First-principles data

[r2SCAN] monoclinic HfO₂ in P2₁/c, No. 14, Hf-site La complexed with Cu at an interstitial site (La_Hf–Cuᵢ), spin-polarized, total moment 0 μB at charge state +2 and 1 μB at charge state +1, not the lowest-energy structure but a metastable one at charge state +1 (remark: the host also self-traps holes; such barriers missed their lab check, and real ones can be far lower): hole capture barrier Eb (classical, CCD, initial charge state q = +1) = 0.01 eV, non-radiative hole-capture barrier by Marcus theory, starting from charge state +1 = 0.02 eV
[HISS] rutile GeO2 in P42/mnm, Ir on Ge's site, net spin 1 μB at charge 0 and 0 μB at charge -1 (remark: such barriers missed their lab check, and real ones can be far lower): classical thermal barrier for electron capture from the 1D configuration-coordinate model, starting charge state 0 = 0.26 eV, Marcus activation energy for electron capture by the defect in charge state 0 = 0.26 eV, hole capture barrier Eb (classical, CCD, initial charge state q = -1) = 1.98 eV, non-radiative hole-capture barrier by Marcus theory, starting from charge state -1 = 1.89 eV